First-principles data

The recoil ejection of MoH from the surface of H/Mo(110) at a coverage of 4.8 atoms/nm² (outward kick normal to the surface on all of MoH including shared ligands, 10 Mo-Mo, 1 Mo-H, 2 H-Mo bonds to the surface, Mo 1.10 Å below the highest atom, A = 0.84 nm², T = 0 K) was studied in r2SCAN molecular dynamics (remark: not checked against measurements), where its estimated residual outward kinetic energy of Mo after escape, for a recoil energy of 7.958 eV equals 0.09 eV and its estimated residual outward kinetic energy of Mo after escape, for a recoil energy of 12.36 eV equals 4.60 eV.